First-principles data

Crystal	Symmetry	Method	Result
γ-MnO(OH)	-	r2SCAN+U	mean atoms-in-molecules (AIM) basin volume for Mn 8.1 Å^3; mean atoms-in-molecules (AIM) basin volume for O 12.4 Å^3; mean atoms-in-molecules (AIM) basin volume for H 1.3 Å^3
Ag6ZnAl	P-6m2	r2SCAN meta-GGA	mean atoms-in-molecules (AIM) basin volume for Ag 17.8 Å^3; mean atoms-in-molecules (AIM) basin volume for Zn 13.6 Å^3; mean atoms-in-molecules (AIM) basin volume for Al 11.7 Å^3
YPdZnSi2	I-4m2	r2SCAN meta-GGA	mean atoms-in-molecules (AIM) basin volume for Y 15.3 Å^3; mean atoms-in-molecules (AIM) basin volume for Pd 19.7 Å^3; mean atoms-in-molecules (AIM) basin volume for Zn 13.5 Å^3; mean atoms-in-molecules (AIM) basin volume for Si 17.8 Å^3
ScNiPdIn	F-43m	r2SCAN meta-GGA	mean atoms-in-molecules (AIM) basin volume for Sc 10.4 Å^3; mean atoms-in-molecules (AIM) basin volume for Ni 16.5 Å^3; mean atoms-in-molecules (AIM) basin volume for Pd 20.4 Å^3; mean atoms-in-molecules (AIM) basin volume for In 18.0 Å^3
AgNb2Se4	P3m1	r2SCAN+rVV10	mean atoms-in-molecules (AIM) basin volume for Ag 21.1 Å^3; mean atoms-in-molecules (AIM) basin volume for Nb 14.2 Å^3; mean atoms-in-molecules (AIM) basin volume for Se 24.9 Å^3
Ba2Pt4ZnGe3	P-4m2	r2SCAN meta-GGA	mean atoms-in-molecules (AIM) basin volume for Ba 23.5 Å^3; mean atoms-in-molecules (AIM) basin volume for Pt 24.2 Å^3; mean atoms-in-molecules (AIM) basin volume for Zn 13.9 Å^3; mean atoms-in-molecules (AIM) basin volume for Ge 16.8 Å^3
LaMnN3	P-1	r2SCAN meta-GGA	mean atoms-in-molecules (AIM) basin volume for La 19.4 Å^3; mean atoms-in-molecules (AIM) basin volume for Mn 10.3 Å^3; mean atoms-in-molecules (AIM) basin volume for N 12.7 Å^3
Sr2SnSi	Amm2	r2SCAN meta-GGA	mean atoms-in-molecules (AIM) basin volume for Sr 22.1 Å^3; mean atoms-in-molecules (AIM) basin volume for Sn 42.4 Å^3; mean atoms-in-molecules (AIM) basin volume for Si 38.9 Å^3